Calculated properties

## Ga2Sc3Zn7(1 0 0) slab [#12], 12.7-Å-thick slab
MACE-MPA-0 (machine-learned potential) results
surface formation energy: 1.08 J m-2

## As3B2In2P(0 1 0) slab [#8], 3.7-Å-thick slab
r2SCAN+D3(BJ)-ATM results
surface formation energy: 0.34 J m-2

## AsCaPt(11-20) slab [#187], 8.4-Å-thick slab
HSE06 results
remark: doubtful: it includes the strain energy of another functional's geometry
surface formation energy: 0.97 J m-2

## Ag2LaSn(11-20) slab [#194], 11.9-Å-thick slab
MACE-MPA-0 (machine-learned potential) results
surface formation energy: 0.81 J m-2

## Ba5Bi2O2 [C2/m], (010) surface, 11.1 Å film
r2SCAN+D3(BJ)-ATM results
surface formation energy: 0.54 J m-2

## MgLaNi2P2 [P-3m1], (11-20) surface, 7.9 Å film
N12 results
remark: doubtful: it includes the strain energy of another functional's geometry
surface formation energy: 1.23 J m-2

## LiRhSe2 [P-3m1], (10-10) surface, 13.0 Å film
HSE06 results
remark: doubtful: it includes the strain energy of another functional's geometry
surface formation energy: 0.80 J m-2

## Ag2FeLa5(1 0 0) slab [#55], 9.1-Å-thick slab
PBEsol results
surface formation energy: 0.70 J m-2

## Mg4Co [C2/c], (001) surface, 7.8 Å film
LDA results
remark: doubtful: it includes the strain energy of another functional's geometry
surface formation energy: 1.02 J m-2

## WMn2Ga [P4/mmm], (110) surface, 4.2 Å film
PET-OMat-S (machine-learned potential) results
surface formation energy: 1.97 J m-2

## gallium tantalate (GaTaO4) [#12], (0 0 1)-oriented surface, 6.4-Å-thick slab
PBEsol results
surface formation energy: 0.51 J m-2

## InSTe(0 0 1) slab [#63], 14.2-Å-thick slab
HSE06 results
remark: doubtful: it includes the strain energy of another functional's geometry
surface formation energy: 0.17 J m-2